Calculated properties

formula  case  method  remark  P 2p3/2 binding energy (referenced to the Fermi level, calibrated to one measured line) [eV]
bare Ir(111)  P atom (bonded to 3 Cl, and to Ir of the surface) of intact adsorbed PCl3, coverage 0.98 per nm²  PBEsol ΔSCF on r2SCAN+rVV10 geometries  its lab check passed, but had no case like this; at best metastable, as a reacted form is lower  132.24